DFT results

SiS<sub>2</sub> (space group P4<sub>2</sub>/nmc), freestanding sheet, 3 layers
functional: RPBE+D3
ionization energy: 5.54 eV

Na2O (space group Fm-3m)
functional: DFT-r2SCAN
calculated band gap: 2.59 eV

TaSnSe<sub>4</sub> (space group P2/m), freestanding sheet, 1 layer
functional: PET-MAD-S 1.6 (machine-learned potential)
remark: doubtful: it includes the strain energy of another functional's geometry
formation energy: -0.63 eV/atom

Al<sub>5</sub>P<sub>3</sub>Sb<sub>2</sub>(11-20) surface (space group R3m), 4.1 Å film
functional: optB88-vdW
electron affinity: 3.60 eV

Hf<sub>2</sub>TiSi<sub>3</sub>C<sub>6</sub> (space group P31m)
functional: DFT-PBE
longitudinal speed of sound in a polycrystal: 6.546 km/s
transverse speed of sound in a polycrystal: 3.381 km/s
elastic Debye temperature: 482.5 K

Ta3NbAs6P2 (space group Cm)
functional: DFT-r2SCAN
remark: doubtful: it includes the strain energy of another functional's geometry
energy of mixing from Nb2As3P and Ta2As3P in the C2/m structure: 2.775 meV/atom

AuBe5-type HfNi<sub>5</sub>, point defect Au<sub>Ni</sub> (16-fold site), 1 in 20
functional: DFT-PBEsol
substitution energy: -0.73 eV

CsCaCl<sub>3</sub> (space group Cmmm), point defect Y<sub>Ca</sub>, under -1.5% of biaxial strain in the (110) plane (on the ordered crystal's own axes), 16.7% Y
functional: DFT-PBE
lattice constant a: 7.613 Å
lattice constant b: 7.827 Å
lattice constant c: 5.383 Å
mean distance from the doped site to its 6 nearest neighbours: 2.702 Å
change in volume per atom: 0.106 %

C54-TiSi<sub>2</sub>(001) surface, 10.6 Å film
functional: DFT-PBE
work function: 3.72 eV
measured: TiSi2 (Fddd): work function 3.95 eV

Ge2BiSbTe5 (space group R3m)
functional: DFT-PBE
calculated gap between filled and empty levels: 0.192 eV

RuPt(11-20) surface (space group P-6m2), 5.5 Å film
functional: r2SCAN+rVV10
density of states within about 0.2 eV of the Fermi level: 1.602 states/eV per atom

delafossite CuInO<sub>2</sub> (space group R-3m), point defect Co<sub>Cu</sub>, 1 in 7
functional: DFT (LDA)
net spin moment of the cell: 2.074 μB
largest spin moment on one atom: 1.950 μB